According to DFT-r2SCAN, Chevrel-phase GdMo6S8 has a mean atomic volume of 18.3 Å³/atom. According to DFT-HSE06, RbPbSb (P-4m2) has a calculated minimum vertical gap between the valence and conduction bands of 0.68 eV. According to a fit to the RPA's screening (on r2SCAN's bands), Li3Al2H8(BH4) (Pnma) has an inverse screening length μ of 1.11 Å⁻¹. According to DFT-r2SCAN, Ba2Mn3As2O2 (I4/mmm) has a mean atomic volume of 19.7 Å³/atom. At the r2SCAN+rVV10 level, CuGaGeTe4 (I-4) shows a shear modulus of elasticity of 24 GPa and an E of 60 GPa. According to DFT-r2SCAN, V2Zn4O (P-3m1) has a shear modulus of elasticity of 76 GPa and an E of 187 GPa. At the DFT-PBE level, NdLuO3 (Pnma) shows a formation enthalpy of -3.39 eV/atom. According to DFT-r2SCAN, Hg7Ga11Ge7P25 (P1) has a formation enthalpy of -0.22 eV/atom. According to r2SCAN+rVV10, Cs2RbInCl6 (R3) has a net magnetization of 0.00 Bohr magnetons per atom. At the r2SCAN+U level, FeVO(PO4) (P-1) (remark: the magnetic order is undecided) shows a largest local moment of 3.51 μ_B, a saturation magnetization of 0.51 T and an energy of the lowest non-ferromagnetic order relative to the ferromagnetic state of -21 meV per magnetic atom. According to DFT-r2SCAN, Ba2CuNbO6 (Fm-3m) has a ρ of 6.68 g/cm3, an energy relative to competing phases of 39 meV per atom and a cohesive energy of 5.68 eV/atom. At the DFT-r2SCAN level, ThCr2Si2-type TlCo2Se2 shows a net magnetisation per magnetic atom with non-collinear spins allowed of 0.00 μ_B. At the DFT-r2SCAN level, RbMg2PS (I4mm) shows a mean atomic volume of 26.2 Å³/atom. At the DFT-r2SCAN level, NaMnInS3 (P21) shows an energy gain ΔE of the lowest spin order identified, collinear or noncollinear, vs. the candidate's own order of 0.0 meV per magnetic atom, a noncollinear stabilization energy with the crystal structure held fixed of 0.0 meV per magnetic atom, an E(lowest collinear) − E(noncollinear) of 0.0 meV per magnetic atom, an energy gain of noncoplanar order over the lowest coplanar or collinear state of 0.0 meV per magnetic atom, an energy of the FM state above the lowest magnetic order (collinear or noncollinear) of 47 meV per magnetic atom and a magnetisation with non-collinear order allowed of 0.00 T. According to DFT-HSE06, BaN2 (C2/c) has a calculated energy gap of 0.00 eV. At the DFT-PBEsol level, Ac3HfAs5 (P63/mcm) shows a net magnetization of 0.00 Bohr magnetons per atom.